Calculated properties

Within scalar-relativistic LDA, an isolated pair of neutral Cu and Tc atoms (lowest electronic state found, spin-unrestricted) (remark: unlike r2SCAN's) is found to have a 2M_S at R = 2.2 Å of 4. Within scalar-relativistic ωB97M-V, an isolated neutral Zn–Sr atom pair (lowest state identified, spin-unrestricted SCF) (remark: unlike r2SCAN's) is found to have a 2M_S at R = 0.25 Å of 0.00, a 2M_S at R = 2.4 Å of 0.00 and a 2M_S at R = 2.6 Å of 0.00. an isolated neutral Be–Lu atom pair (lowest state identified, spin-unrestricted SCF) was studied in scalar-relativistic Hartree-Fock (remark: unlike r2SCAN's), where its 2M_S at R = 0.4 Å equals 3, its 2M_S at R = 1.4 Å equals 3, its 2M_S at R = 1.5 Å equals 3, its 2M_S at R = 1.6 Å equals 3, its 2M_S at R = 2 Å equals 1 and its 2M_S at R = 2.2 Å equals 1. Within scalar-relativistic Hartree-Fock, an isolated neutral C–Ru atom pair (lowest state identified, spin-unrestricted SCF) (remark: unlike r2SCAN's) is found to have a 2M_S at R = 0.2 Å of 2, a 2M_S at R = 1.1 Å of 2, a 2M_S at R = 1.2 Å of 2, a 2M_S at R = 1.3 Å of 2 and a 2M_S at R = 1.4 Å of 2. an isolated neutral Cl–Pt atom pair (lowest state identified, spin-unrestricted SCF) was studied in scalar-relativistic r2SCAN, where its 2M_S at R = 0.3 Å equals 1, its 2M_S at R = 0.35 Å equals 1, its 2M_S at R = 0.4 Å equals 1, its 2M_S at R = 0.45 Å equals 1, its 2M_S at R = 0.5 Å equals 1 and its 2M_S at R = 0.6 Å equals 1. an isolated neutral Ni–Ge atom pair (lowest state identified, spin-unrestricted SCF) was studied in scalar-relativistic CCSD(T) (remark: unlike r2SCAN's), where its 2M_S at R = 0.8 Å equals 0.00, its 2M_S at R = 1.2 Å equals 0.00 and its 2M_S at R = 1.3 Å equals 0.00. Within scalar-relativistic r2SCAN, an isolated neutral Br–Zr atom pair (lowest state identified, spin-unrestricted SCF) is found to have a 2M_S at R = 0.3 Å of 1, a 2M_S at R = 0.35 Å of 1, a 2M_S at R = 0.4 Å of 1, a 2M_S at R = 0.45 Å of 3, a 2M_S at R = 0.5 Å of 1 and a 2M_S at R = 0.6 Å of 1. an isolated neutral Zn–Ba atom pair (lowest state identified, spin-unrestricted SCF) was studied in scalar-relativistic PBE0 (remark: unlike r2SCAN's), where its 2M_S at R = 0.3 Å equals 2, its 2M_S at R = 0.35 Å equals 2, its 2M_S at R = 0.4 Å equals 2 and its 2M_S at R = 3.25 Å equals 0.00. Within scalar-relativistic MP2, an isolated pair of neutral Mn and Tc atoms (lowest electronic state found, spin-unrestricted) (remark: less sure, as one determinant describes the pair poorly; unlike r2SCAN's) is found to have a 2M_S at R = 2 Å of 0.00. Within scalar-relativistic ωB97M-V, an isolated neutral Sn–Os atom pair (lowest state identified, spin-unrestricted SCF) (remark: unlike r2SCAN's) is found to have a 2M_S at R = 0.45 Å of 2. Within scalar-relativistic r2SCAN, an isolated neutral Mg–Hf atom pair (lowest state identified, spin-unrestricted SCF) (remark: spin-contaminated, so the true ground state's may differ) is found to have a 2M_S at R = 1.3 Å of 4, a 2M_S at R = 2.4 Å of 2, a 2M_S at R = 2.6 Å of 2 and a 2M_S at R = 2.8 Å of 2. Within scalar-relativistic r2SCAN, an isolated neutral S–Rb atom pair (lowest state identified, spin-unrestricted SCF) is found to have a 2M_S at R = 1.1 Å of 1, a 2M_S at R = 1.2 Å of 1, a 2M_S at R = 1.3 Å of 1, a 2M_S at R = 1.4 Å of 1, a 2M_S at R = 1.5 Å of 1 and a 2M_S at R = 1.6 Å of 1. Within scalar-relativistic r2SCAN, an isolated neutral Ga–Xe atom pair (lowest state identified, spin-unrestricted SCF) is found to have a 2M_S at R = 0.3 Å of 1, a 2M_S at R = 0.35 Å of 1, a 2M_S at R = 0.4 Å of 1, a 2M_S at R = 0.45 Å of 5, a 2M_S at R = 0.5 Å of 3 and a 2M_S at R = 0.6 Å of 3. Within scalar-relativistic Hartree-Fock, an isolated neutral Ga–Sr atom pair (lowest state identified, spin-unrestricted SCF) (remark: unlike r2SCAN's) is found to have a 2M_S at R = 0.5 Å of 3, a 2M_S at R = 0.6 Å of 5, a 2M_S at R = 0.9 Å of 3, a 2M_S at R = 1.2 Å of 3, a 2M_S at R = 1.3 Å of 3 and a 2M_S at R = 1.4 Å of 3. an isolated pair of neutral Sc atoms (lowest electronic state found, spin-unrestricted) was studied in scalar-relativistic Hartree-Fock (remark: unlike r2SCAN's), where its 2M_S at R = 0.35 Å equals 2, its 2M_S at R = 0.9 Å equals 2, its 2M_S at R = 2 Å equals 0.00 and its 2M_S at R = 2.2 Å equals 2. an isolated neutral B–Rb atom pair (lowest state identified, spin-unrestricted SCF) was studied in scalar-relativistic LDA (remark: unlike r2SCAN's), where its 2M_S at R = 0.125 Å equals 2, its 2M_S at R = 0.15 Å equals 2, its 2M_S at R = 0.2 Å equals 0.00, its 2M_S at R = 0.25 Å equals 0.00 and its 2M_S at R = 0.3 Å equals 0.00.